formula  system  method  remark  result
(100)-oriented Si0.5Ge0.5 (2×1 surface reconstruction, termination of 1 H/dimer atom)  one impact of a neutral 25 eV Ar atom, polar angle 0°, aim 0.1 Å from highest Si, trajectory clearing H at 1.4 Å above the top by 0.50 Å and Si at the top by 0.10 Å, T_slab = 0 K, depth origin at the host's highest atom, positive downward  r2SCAN molecular dynamics  one trajectory, not a mean  ΔE_pot at 446.6 fs 11.61 eV
bare TiN(100) slab  one impact of a neutral 50 eV Ar atom, incident at 75° from the normal, on a line that passes 1.24 Å from N at the top and 1.97 Å from Ti 0.2 Å below the top, slab at 0 K, depths below the host's highest atom, negative above it  r2SCAN molecular dynamics  one trajectory, not a mean  ΔE_pot at 0.8 fs -0.02 eV; ΔE_pot at 5 fs -0.03 eV; ΔE_pot at 9.2 fs -0.04 eV; ΔE_pot at 13.4 fs -0.04 eV; ΔE_pot at 17.6 fs -0.04 eV; ΔE_pot at 21.8 fs -0.05 eV
hydroxylated monoclinic HfO2(001), with 7.6 bridging OH per nm², then modified (OH replaced by Br: 3.8 per nm²)  recoil ejection of HfBr from the surface, kick along the outward normal to the group HfBr as a whole with ligands that it shared with its neighbours, which has 5 Hf-O and 1 Br-Hf bonds to the surface and whose Hf lies 2.60 Å below the highest atom, 1.06 nm² cell at 0 K, one trajectory after a recoil of 11.91 eV  r2SCAN molecular dynamics  may be off, as the trajectory didn't conserve energy well  ΔE_pot at 253.3 fs 8.51 eV; ΔE_pot at 313.3 fs 8.26 eV; ΔE_pot at 368.52 fs 8.20 eV; ΔE_pot at 424.74 fs 9.00 eV; ΔE_pot at 499.67 fs 8.59 eV; ΔE_pot at 595.02 fs 9.18 eV
AlN(0001), with NH2 on three in four of the top Al atoms and NH3 on the rest, then modified (NH2 replaced by F: 1.0 per nm²)  recoil ejection of F from the surface, T = 0 K, cell area A = 1.00 nm², E_recoil = 9.106 eV, outward and ⊥ surface, F bound to 1 surface Al, height −0.80 Å relative to the topmost atom, single trajectory  r2SCAN molecular dynamics  -  ΔE_pot at 47.51 fs 5.15 eV; ΔE_pot at 54.99 fs 5.39 eV
clean Mo(110) + 3.6 Br/nm²  recoil ejection of MoBr from the surface, 9.744 eV outward recoil normal to the surface applied to all of MoBr including shared ligands, one trajectory, 10 Mo-Mo and 2 Br-Mo bonds to the surface, Mo 2.07 Å below the highest atom, A = 0.84 nm², T = 0 K  r2SCAN molecular dynamics  -  ΔE_pot at 169.7 fs 7.75 eV; ΔE_pot at 229.36 fs 8.09 eV; ΔE_pot at 313.36 fs 8.25 eV
clean Al(111) + 7.3 Cl/nm²  recoil ejection of AlCl from the surface, kick along the outward normal to the group fragment of 1 Al and 1 Cl as a whole with ligands that it shared with its neighbours, which has 8 Al-Al and 1 Cl-Al bonds to the surface and whose Al lies 5.72 Å below the highest atom, 0.83 nm² cell at 0 K, one trajectory after a recoil of 3.503 eV  r2SCAN molecular dynamics  -  ΔE_pot at 171.07 fs 2.29 eV; ΔE_pot at 221.72 fs 2.63 eV; ΔE_pot at 284.05 fs 2.63 eV; ΔE_pot at 346.38 fs 2.55 eV
clean Cu(111) + 6.1 O/nm²  recoil ejection of Cu from the surface, Cu given 7.139 eV along the outward surface normal, 9 Cu-Cu and 1 Cu-O bonds to the rest of the surface, Δz = 1.13 Å below the highest atom, 0.66 nm² cell, 0 K, single run  r2SCAN molecular dynamics  -  ΔE_pot at 98.34 fs 4.42 eV; ΔE_pot at 122.34 fs 5.50 eV; ΔE_pot at 158.34 fs 5.83 eV
Cl-covered GaN(0001), θ = 0.75 per top Ga atom  one impact of a neutral 35 eV Ar atom, normal-incidence trajectory aimed 0.1 Å off the highest atom (Cl), 0.13 Å from Cl at height 2.1 Å above the top and 0.40 Å from top-level Ga, slab at 0 K, depths from the highest host atom, positive downward  r2SCAN molecular dynamics  one trajectory, not a mean  ΔE_pot at 51.2 fs 11.33 eV; ΔE_pot at 70.5 fs 16.08 eV; ΔE_pot at 91.2 fs 18.34 eV; ΔE_pot at 110.8 fs 22.29 eV; ΔE_pot at 130.5 fs 22.46 eV; ΔE_pot at 171.7 fs 19.59 eV
GaAs(100)-(2×2), ending in As dimers with one H each  recoil ejection of H from the surface, kick along the outward normal to the H atom, which has 1 H-As bond to the surface and is outermost, 1.28 nm² cell at 0 K, one trajectory after a recoil of 3.245 eV  r2SCAN molecular dynamics  -  ΔE_pot at 2.31 fs 1.12 eV; ΔE_pot at 5.51 fs 2.37 eV; ΔE_pot at 10.48 fs 2.85 eV; ΔE_pot at 17.6 fs 3.03 eV
silicon (100) (clean p(2×2) buckled-dimer starting surface, added chlorine coverage 10.2 nm⁻²)  one impact of a neutral 15 eV Ar atom, normal-incidence trajectory aimed 0.1 Å off the highest atom (Cl), 0.10 Å from Cl at height 1.0 Å above the top and 1.68 Å from top-level Si, slab at 0 K, depths from the highest host atom, positive downward  r2SCAN molecular dynamics  one trajectory, not a mean  ΔE_pot at 1.3 fs -0.01 eV; ΔE_pot at 8.9 fs 0.10 eV; ΔE_pot at 16.7 fs 1.22 eV; ΔE_pot at 25.3 fs 6.39 eV; ΔE_pot at 27.5 fs 7.40 eV; ΔE_pot at 66.9 fs 6.91 eV
clean (110) surface of tungsten  one impact of a neutral 5 eV H atom, normal incidence, impact parameters 0.87 Å to top-layer W and 0.84 Å to W at depth 2.1 Å, slab at 0 K, depth measured from the topmost host atom, positive inward  r2SCAN molecular dynamics  one trajectory, not a mean; leaves out the loss to the electrons, which may be larger  ΔE_pot at 9.5 fs -1.22 eV; ΔE_pot at 11.5 fs 0.26 eV; ΔE_pot at 16.7 fs -2.16 eV; ΔE_pot at 21.9 fs -1.36 eV; ΔE_pot at 29.7 fs -0.22 eV; ΔE_pot at 35.8 fs -0.05 eV
α-cristobalite SiO2(101) with a single-silanol density of 4.9 nm⁻², plus 2.5 HCl/nm²  recoil ejection of H3O from the surface, centre-of-mass kick of 1.678 eV on H3O away from the surface along its normal, not covalently bonded, O lying 0.99 Å below the highest atom, 1.63 nm² cell, 0 K, single run  r2SCAN molecular dynamics  may be off, as the trajectory didn't conserve energy well  ΔE_pot at 119.89 fs 0.94 eV; ΔE_pot at 146.65 fs 1.04 eV; ΔE_pot at 179.56 fs 1.13 eV; ΔE_pot at 223.36 fs 1.28 eV
amorphous Si3N4 bearing fluorine and NH in a rearranged geometry  one impact of a neutral 35 eV Ar atom, incident along the normal, aimed at a point 0.1 Å from the middle of the widest gap between the top atoms, trajectory axis 0.24 Å from H sitting 1.7 Å below the top and 0.37 Å from N sitting 2.5 Å below the top, slab temperature 0 K, depth below the host's uppermost atom (above it counts as negative)  r2SCAN molecular dynamics  one trajectory, not a mean; a learned potential made the glass  ΔE_pot at 32.4 fs 14.83 eV; ΔE_pot at 44.7 fs 19.43 eV; ΔE_pot at 80.7 fs 21.03 eV; ΔE_pot at 142.8 fs 17.74 eV; ΔE_pot at 193.9 fs 15.19 eV; ΔE_pot at 227.1 fs 14.63 eV